DFT results

According to DFT (r2SCAN), tetragonal RuAcPN (No. 129) has a density of states at the Fermi energy of 0.26 per eV per atom.
At the r2SCAN + spin-orbit coupling level, triclinic Te2O3F2 (No. 2) shows a spin splitting of the valence band of 0.00 meV, a valence-band spin-splitting constant of 0.00 eV Å, a magnitude of the conduction-band spin splitting of 0.00 meV and a conduction-band spin-splitting coefficient α of 0.00 eV Å.
According to DFT (r2SCAN), orthorhombic NiSrP2 (No. 63) has an absorptive part of the interband relative permittivity at 3 eV of 8.1 and an absorptive part of the interband relative permittivity at 5 eV of 8.5.
According to DFT (r2SCAN), UTeF (P-6m2) has a degree of transport spin polarisation of 77 %.